Calculated properties

r2SCAN + T-matrix and Boltzmann transport run on 4H-silicon carbide, Pd substitutional on Si, 4H structure, defect on Si_h with net charge -1 and 3 unpaired electrons, carrier scattering not included, 1e20 defects per cm³, mean over crystal directions (remark: this method missed its lab check on dopants that give free carriers; the defect's scattering is probably a little low; leaves out scattering by the defect's spin or reorientation) finished: drop in κ_lat at T = 300 K = 62 %, additional thermal resistivity at 300 K = 3.8 m K/kW